First-principles data

Within DFT-r2SCAN, NbNiB (C2/m) is found to have a small-sphere absorption in water over the 400–700 nm range of 12 μm²/μm³ and a small-sphere absorption in water over the 700–1350 nm range of 4.8 μm²/μm³.

Within DFT-r2SCAN, Ti₄In₅Al₂ (P2/m) is found to have a compression modulus of 90 GPa.